First-principles data

crystal, symmetry, case, experiment, theory, remark, total magnetic moment per atom [μ_B/atom]
MnPt2, Immm, -, -, HLE17, not the ground state, 1.57
LiNi3, Pm-3m, -, -, DFT-HSE06, -, 0.46
DyNi2O6, P-31m, -, -, DFT-HSE06, -, 0.67
MnZn3Te4, P-42m, -, -, DFT-r2SCAN, -, 0.00
TiV2CN2, P3m1, -, -, DFT-r2SCAN, -, 0.26
NaCrTiS4, Cm, at 10 GPa, -, DFT-HSE06, -, 0.43
PtNi3, R-3m, -, Ni0.75Pt0.25 (alloy): saturation moment per atom = 0.44 μB, DFT-r2SCAN, -, 0.65
Gd2Si2O7, C2/m, 10 GPa, -, DFT-r2SCAN, -, 1.27